First-principles data

Q: What does PBEsol ΔSCF on r2SCAN+rVV10 geometries give for an O atom (in C2H6GaO; bonded to H and Ga, and to Hf of the surface) of the adsorbed product of the step O-GaEt2* + H2O → O-GaEt(OH)* + C2H6 (earlier: GaEt3 binds at O-H and loses Et as C2H6) on monoclinic HfO2(-111) hydroxylated to 2.3 bridged and 2.3 terminal OH groups/nm² (adsorbate coverage of 0.76 per nm²) (remark: its lab check passed, but had no case like this; the product may have lower forms)?
A: The O 1s binding energy (referenced to the vacuum level of the adsorbate-free surface, calibrated to one measured line) is 537.18 eV and the XPS chemical shift of O 1s from the substrate component is 1.83 eV.